Formula  Case  Functional  Remark  Result
a free-standing (100) film of 7 cation layers cut from anatase (I41/amd) TiO2  bare  r²SCAN+rVV10  not checked against measurements; the k-mesh can miss a band edge  electron affinity measured from the bulk E_C to the mean of the two surface vacuum levels 4.83 eV
isolated slab with 4 metal-atom layers built from bulk ferroelectric Pca21 HfO2 in the (101) orientation  c-axis polarization, 1×2 surface periodicity, positive face gaining and negative face losing 1 O²⁻ per 73 Å²  one-shot HSE06 on r²SCAN+rVV10 orbitals and geometries  not checked against measurements; it may have no barrier to the lower form; only metastable; the k-mesh can miss a band edge  electron affinity χ of the positively poled surface, referenced to the bulk conduction band minimum 1.62 eV; electron affinity of the P− face measured from the bulk E_C 1.65 eV
a free-standing (010) film of 6 cation layers cut from polar orthorhombic (Pca21) Hf0.5Zr0.5O2  polar axis c, Hf and Zr in alternate planes, with 1 × (O added as a peroxide) on each face per 27 Å² cell  r²SCAN+rVV10  not checked against measurements; the k-mesh can miss a band edge  bulk-based electron affinity of the surface with the higher vacuum level 3.20 eV; depth of the bulk conduction band minimum below vacuum on the lower-vacuum-level side 3.09 eV
a free-standing (110) film of 3 cation layers cut from non-polar orthorhombic (Pbcn) ZrO2  indexed on a 5.0 × 5.6 × 5.2 Å cell, bare  HSE06 on r²SCAN+rVV10 geometries  not checked against measurements; the Pbcn crystal isn't quite a minimum; it may have no barrier to the lower form; only metastable; the k-mesh can miss a band edge  electron affinity measured from the bulk E_C to the mean of the two surface vacuum levels 1.11 eV
freestanding (001)-oriented film of θ-phase Al2O3 (C2/m, 6 cation layers thick)  Miller indices referred to a 11.8 × 2.9 × 5.6 Å cell, 2×1 surface cell, 1 NH3 adsorbed per 34 Å² cell on each surface  r²SCAN+rVV10  not checked against measurements; sensitive to the arrangement of H; the k-mesh can miss a band edge  electron affinity measured from the bulk E_C to the mean of the two surface vacuum levels 1.46 eV